Simulation summary

## homogeneous gas reaction in which ReCl5 and SiH2Cl2 swap ligands to yield ReHCl4 and SiHCl3
ωB97X-D3(BJ) results
activation entropy ΔS‡ at 298 K and 1 bar (triplet pathway, relative to isolated reactants): -171.7 J/(mol K)
zero-point correction to the triplet barrier height measured from the separated reactants: 3.0 kJ/mol

## hafnium diboride (P6/mmm), AlB2 structure, sheared on the (0001) plane in the [1-100] direction, all other stresses zero
GGA-PBEsol results
remark: past the first instability in r2SCAN
true stress in shear at 24.5% strain: 44.6 GPa
true stress in shear at 28% strain: 44.8 GPa
true stress in shear at 31.5% strain: 43.2 GPa

## rutile (titanium dioxide), Cr incorporated on the Ti sublattice (Cr_Ti), spin magnetic moments of 1 and 2 μB in charge states +1 and 0, respectively
DD-r²SCAN results
remark: a lower electronic state was found; depends on the cell's size; such barriers missed their lab check, and real ones can be far lower
height of the crossing point above the initial-state minimum in the configuration coordinate diagram, electron capture at q = +1: 0.72 eV
Marcus barrier for electron capture in charge state +1: 0.69 eV

## zincblende boron nitride, defect pair of a H interstitial defect and Si incorporated on the B sublattice (H_i–Si_B), charge +1, spin 1/2, about C3v symmetry, nucleus: B with 4 N at 1.53 to 1.60 Å and 1 H at 1.60 Å, 1.6 Å from the atom with the most spin, mean of 3 alike
r²SCAN on HSE06 geometries results
remark: this charge is never the stable one; in a test radical the isotropic part was over 25% off the all-electron value
isotropic ¹¹B hyperfine coupling constant: 10.2 MHz
dipolar hyperfine coupling T of ¹¹B (A∥ = a_iso + 2T): 1.38 MHz

## INT2 for Si–O bond cleavage in SiF3-OSiH3 (SiO2 cluster model) by aqueous OH⁻, 4 further explicit waters, etchant at 1 mol/L, associative path; at this point: adduct
ωB97M-V/SMD//B3LYP-D4 results
Si-O WBO (bond to leaving group): 0.54
IAO partial charge of the central Si: 1.93 e
leaving O atom charge (IAO): -1.01 e

## alpha-quartz silica (P3_221), Re incorporated on the Si sublattice (Re_Si), charge 0, spin 1/2, about C2 symmetry, nucleus: O with 2 Si at 1.61 Å, 3.89 Å from the atom with the most spin, mean of 2 alike
DD-PBE0 on HSE06 geometries results
isotropic part of the ¹⁷O hyperfine tensor: -0.41 MHz
anisotropic ¹⁷O hyperfine coupling constant b (A∥ = a + 2b): -0.27 MHz
¹⁷O quadrupolar coupling constant C_Q: -5.58 MHz
spin density integrated over the atom's Voronoi cell: 0.001 electrons

## aluminum nitride, defect pair of B incorporated on the Al sublattice and B incorporated on the Al sublattice (B_Al–B_Al), charge -1, spin 1/2, about C1 symmetry, nucleus: B with 4 N at 1.52 to 1.72 Å, part of the defect, 3.79 Å from the atom with the most spin
HSE06 hybrid DFT results
remark: this charge is never the stable one; in a test radical the isotropic part was over 25% off the all-electron value
smallest-magnitude principal value of the ¹¹B hyperfine tensor: -0.40 MHz
middle ¹¹B hyperfine tensor eigenvalue (ordered by magnitude): 0.40 MHz
principal ¹¹B hyperfine coupling constant with the largest absolute value: -0.41 MHz
core-polarization contribution to the ¹¹B isotropic hyperfine coupling constant: -0.02 MHz

## aqueous-phase reaction of the HF2⁻ anion with the cyclic silicon nitride cluster Si(NH2)2NH(SiH2NH)3 that breaks the Si–N bond of Si(NH2)2-NH, microsolvated by 3 extra waters, 1 mol/L etchant, associative route
ωB97M-V/SMD//B3LYP-D4 results
remark: this method missed its lab check
ΔG(separated reactants → reactant complex) at 25 °C: 19.0 kJ/mol
ΔG‡(TS1) vs. separated reactants (Si–F formation, 25 °C): 39.4 kJ/mol
G(first intermediate, adduct) − G(separated reactants) at 25 °C: -24.3 kJ/mol
ΔG(TS2, 2 H transfers) vs. separated reactants at 25 °C: 39.9 kJ/mol
relative free energy at 25 °C of the adduct formed as the second intermediate, with the sum of the isolated reactants set to zero: 22.7 kJ/mol
Gibbs free energy of TS3 (Si-N bond cleavage) relative to the separated reactants at 25 °C: 25.9 kJ/mol

## tantalum nitride (P-6m2), (10-10) cleavage with B occupying interstitial sites on the fracture plane, WC-type, B at 2.95 atoms/nm² (1 per 4 primitive cells of the plane), neutral cell, cleavage between planes 1.70 Å apart, N outermost on one fracture face and Ta on the other
r2SCAN meta-GGA results
remark: not checked against measurements; r2SCAN probably overstates the clean faces' magnetism; the clean faces are a reconstruction, which may need heat to form
change in relaxed work of separation per B atom (bulk-to-surface segregation energy, negative if embrittling): -3.05 eV
relative change in relaxed W_sep vs. the pure crystal: -34.6 %
ideal work of separation to form two relaxed surfaces: 2.73 J m⁻²

## Ga2O3 in the amorphous state, Ga atom (neighbours O at 1.83, 1.87 and 1.87 Å; H at 1.69 Å; nearest metal Ga at 2.99 Å; 1.69 Å from the defect) at an O vacancy holding one H (charge +1; as H on metal; the missing O was bonded to 3 Ga; nearest metals Ga at 1.7 Å, Ga at 1.9 Å, Ga at 2.8 Å, Ga at 2.9 Å and Ga at 3.2 Å)
LAK ΔSCF on r²SCAN geometries results
remark: not checked against measurements; a learned potential made the glass; without the cell's charged background, about 0.2 eV higher per unit of positive charge
Ga 2p BE shift vs. mean Ga BE of the defect-free film: 0.23 eV

## a-In–Ga–Zn–O with cation ratio In:Ga:Zn = 1:3:2, Ga atom (bonded to 4 O at 1.80 to 1.89 Å), quenched sample no. 8, free of defects
LAK on r²SCAN geometries results
remark: such values missed their lab check; a learned potential made the glass
nuclear quadrupole coupling constant C_Q of ⁷¹Ga: -16.3 MHz

## clean Cu(100) surface, C atom (bonded to 3 H and N; one of 4 alike) of intact adsorbed SiMe2(NMe2)2, adsorbate coverage of 0.99 per nm²
PBEsol ΔSCF on r²SCAN+rVV10 geometries results
remark: its lab check passed, but had no case like this; the hole is probably overscreened in this small cell
C 1s BE (vs. E_F, one-point calibration to experiment): 285.88 eV

## m-zirconium dioxide, defect pair of an O vacancy and La incorporated on the Zr sublattice (V_O–La_Zr), charge 0, spin 1/2, on the O site with 3 Zr at a mean 2.09 Å, about C1 symmetry, nucleus: O with 4 Zr at 2.15 to 2.33 Å, 2.15 Å from the atom with the most spin
r²SCAN on HSE06 geometries results
¹⁷O quadrupolar coupling constant C_Q: 0.53 MHz
spin density integrated over the atom's Voronoi cell: 0.076 electrons

## reaction AlCpCl2* → AlCl2* + (Cp)* on Al-terminated D023-ZrAl3(110)
r²SCAN+rVV10//rev-vdW-DF2 results
remark: the same calculation in rev-vdW-DF2 missed its lab check
activation barrier relative to the adsorbed reactant: 0.36 eV
TS energy vs. gas-phase reactant: -1.95 eV

## initially clean Mo(110) with 1.2 Cl atoms added per nm², recoil ejection of Cl from the surface, outward normal impulse on an outermost chlorine atom bound to the surface via 3 molybdenum neighbors, 0.84 nm² simulation cell at 0 K
PBEsol on r²SCAN geometries results
remark: the same calculation in r2SCAN missed its lab check on differences between elements' cohesive energies
neutral Cl removal energy at frozen geometry: 4.74 eV

## indium- and gadolinium-codoped wurtzite AlN, with 16.7% and 16.7% of cation sites occupied, respectively, unstressed, disorder represented by a single Al32In8Gd8N48 quasirandom cell
r²SCAN+rVV10 results
d_mean(Gd), bond length: 2.246 Å

## elementary step CH3NH2* → CH3* + NH2* on Ti5Si3(0001) with mixed Si/Ti termination
harmonic transition-state theory on optB88-vdW//rev-vdW-DF2 results
remark: the same calculation in rev-vdW-DF2 missed its lab check on barriers; the program warned about an electronic state
log10 of the rate constant of the forward reaction in s⁻¹ at 200 °C: 0.9
log10 of the rate constant of the forward reaction in s⁻¹ at 300 °C: 2.9
log10 of the rate constant of the forward reaction in s⁻¹ at 400 °C: 4.4
log10 of the backward rate constant in site⁻¹ s⁻¹ at 300 °C and unit coverages: -14.3
log10 of the probability of reaction per surface impingement from the gas at 300 °C: -1.6

## fourth transition state in the aqueous cleavage of the Ge-N bond of Ge(OH)3-NHGeH3 (a cluster model of germanium oxynitride) by H2O2 (keeping its O-O bond), 3 further explicit waters, etchant at 1 mol/L, associative path; at this point: Ge-N breaks
B3LYP-D4/C-PCM results
length of the Ge–N bond to the leaving group: 2.840 Å
imaginary frequency magnitude: 119 cm-1

## MoO2Cl2 on the Si(100)-(2×1):Br surface, one Br on every dimer atom, molecular adsorption, coverage 0.85 nm⁻²
r²SCAN+rVV10 results
remark: at best metastable, as a reacted form is lower in r2SCAN+rVV10
net Bader charge of the adsorbate: -0.02 e
change in vacuum level on adsorption: 0.32 eV

## monoclinic hafnia (P2_1/c), defect pair of a H interstitial defect and Zr incorporated on the Hf sublattice (H_i–Zr_Hf), charge 0, spin 1/2, about C1 symmetry, nucleus: O with 3 Hf at 2.13 to 2.26 Å and 1 Zr at 2.17 Å, 2.17 Å from the atom with the most spin
HSE06 hybrid DFT results
remark: this charge is never the stable one
isotropic part of the ¹⁷O hyperfine tensor: 0.16 MHz
anisotropic ¹⁷O hyperfine coupling constant b (A∥ = a + 2b): -6.88 MHz
spin density integrated over the atom's Voronoi cell: 0.077 electrons
l = 1 component of the spin population in the atom's PAW sphere: 0.018 electrons

## solid In(C9H15O2)3 (C9H15O2 has SMILES CCCCC(C(C)=O)=C(C)[O-]), P-1 molecular solid, 2 f.u. in each primitive cell, hypothetical packing borrowed from the analogous cobalt compound
r²SCAN+rVV10//rev-vdW-DF2 results
remark: the same calculation in rev-vdW-DF2 missed its lab check on differences between like compounds
static sublimation energy without vibrational contributions: 200.2 kJ/mol
Δ_subH at 298 K (approximated by static Δ_subE − 2RT): 195.3 kJ/mol

## alpha-aluminum oxide (R-3c), Si incorporated on the Al sublattice (Si_Al), spin magnetic moments of 1 and 0 μB in charge states -2 and -3, respectively
r2SCAN meta-GGA results
remark: one vibration describes it poorly; one charge would lose its carrier to a band; from an extrapolated curve; such values missed their lab check
dimensionless Huang–Rhys coupling constant S for the defect relaxing in charge state -3 from its charge -2 geometry: 33

## Al0.75Sc0.25N:As (wurtzite, 8.33% of anion sites substituted), unstressed, disorder represented by a single Al36Sc12N44As4 quasirandom cell
HSE06 on r²SCAN+rVV10 geometries results
remark: this method missed its lab check
theoretical electronic band gap (counting any defect levels): 2.5 eV

## HZO (Pc), defect pair of Y incorporated on the Hf sublattice and Al incorporated on the Hf sublattice (Y_Hf–Al_Hf), polar orthorhombic phase, Hf and Zr in alternate (001) planes, charge -1, spin 1/2, about C1 symmetry, nucleus: O with 1 Al at 1.99 Å, 1 Hf at 2.06 Å, 1 Zr at 2.21 Å and 1 O at 2.29 Å, 2.29 Å from the atom with the most spin
HSE06 hybrid DFT results
remark: this charge is never the stable one
isotropic part of the ¹⁷O hyperfine tensor: -51.9 MHz
anisotropic ¹⁷O hyperfine coupling constant b (A∥ = a + 2b): -40.9 MHz
¹⁷O quadrupolar coupling constant C_Q: -3.03 MHz
EFG asymmetry (V_xx − V_yy)/V_zz: 0.31
spin density integrated over the atom's Voronoi cell: 0.246 electrons
N_s↑ − N_s↓ in the atom's PAW sphere: 0.008 electrons